When Sb substituting for Si in CdSiN2 in I-42d (1 in 8) is calculated with mBEEF (remark: doubtful: it includes the strain energy of another functional's geometry), the substitution energy is 5.7 eV.
When Cu substituting for Fe (site 2 of 2) in Mn3Fe4 in R3 (1 in 20) is calculated with MACE-MPA-0 (machine-learned potential) (remark: doubtful: the cells may differ in a second way, such as a distortion that only some of them made, so their differences needn't come from the stated change), the substitution energy is 0.6 eV.
We ran SOGGA on Li incorporated on the Cu sublattice (LiCu) (next to 10 Cu and 2 Ni) in NiCu8 in #139 (substitution level 1/24) (remark: doubtful: it includes the strain energy of another functional's geometry) and found that its substitution energy is 0.1 eV.
When Mn incorporated on the As sublattice (MnAs) (4-fold site) in Cd2GeAs4 in #62 (substitution level 1/16) is calculated with DFT (r2SCAN) (remark: doubtful), the substitution energy is 2.0 eV.